Calculated properties

tetragonal K2La2Ti3O10 (I4/mmm), +0.8% (110) biaxial strain by MACE-MPA-0 (machine-learned potential) -> mean atomic volume 13.7 Å³/atom